When half-Heusler GeHfPt ((110)-plane biaxial strain: -1%) is calculated with HSE06@PBE, the calculated minimum direct band gap is 2.002 eV.